Simulation summary

* tetragonal BaPt2As2 in I4/mmm, No. 139: BEEF-vdW density of states within about 0.4 eV of the Fermi energy 0.452 states/eV per atom
* monoclinic AgZnInSe3 in Cm, No. 8, lead-for-indium substitution (PbIn), substituted fraction x = 1/6: HSE computed maximum gap around the Fermi energy 0.799 eV, computed electronic gap between occupied and empty levels 0.000 eV
* Ba3Sr3Ir3AlGa2 in Cm: optB86b-vdW density of states within about 0.4 eV of the Fermi energy 0.840 states/eV per atom
* hexagonal Mo2Ga2C in P63/mmc, No. 194, germanium-for-gallium substitution (GeGa), substituted fraction x = 1/16: r2SCAN+SOC (remark: doubtful: it includes the strain energy of another functional's geometry) substitution energy 0.05 eV
* monoclinic PbCd2Se3 in C2/c, No. 15: HSE12 computed direct gap Eg,dir 1.576 eV
* trigonal Ga3AlTeSe3 in P3m1, No. 156, bromine-for-tellurium substitution (BrTe) (next to 3 Al), substituted fraction x = 1/6: r2SCAN+D3(BJ)-ATM (remark: doubtful: the moment doesn't fit the electron count, so bands are partly filled on this k-mesh) computed maximum gap around the Fermi energy 0.992 eV, computed electronic gap between occupied and empty levels 0.000 eV
* rhombohedral InCrO2 in R-3m, No. 166: r²SCAN net magnetic moment μ 0.75 μB per atom
* monoclinic Cs2AsP2 in C2/m, No. 12: GW (G0W0 from r2SCAN) computed energy band gap 1.92 eV